DFT results

At the GGA-PBEsol level, substitutional Zn on the Ni site (Zn_Ni) in tetragonal FeCoNi (I4mm) (11.1% Zn) shows a density of states within about 0.4 eV of the Fermi level of 1.114 states/eV per atom, a spin polarisation near the Fermi level of -48.66 %, a net spin moment of the cell of 41.01 μB and a largest spin moment on one atom of 2.450 μB. At the GGA-PBE level, a trigonal Zr2NbN3(10-10) slab (P-3m1) (11.0 Å film) shows a work function of 3.8 eV. According to GGA-PBE, a rhombohedral WMoC(11-20) slab (R3m) (4.5 Å film) has a density of states within about 0.2 eV of the Fermi level of 0.976 states/eV per atom. According to r²SCAN, the neutral B interstitial (B_i) in C49 zirconium disilicide (30-atom cell) has a density of states within about 0.4 eV of the Fermi level of 0.350 states/eV per atom. According to LDA, Y2SiGeO7 (Cm) (remark: doubtful: it includes the strain energy of another functional's geometry) has an energy of mixing from Y2Si2O7 and Y2Ge2O7 in the C2/m structure of 5.643 meV/atom. According to r2SCAN+D3(BJ), Pt2SSe2Te (P3m1) (remark: doubtful) has a density of states within about 0.4 eV of the Fermi level of 0.235 states/eV per atom. According to LDA, rhombohedral praseodymium aluminate has a largest spin moment on one atom of 1.968 μB. According to GGA-PBEsol, trigonal PtNiCuAl2 (P3m1) has a density of states within about 0.2 eV of the Fermi level of 0.441 states/eV per atom.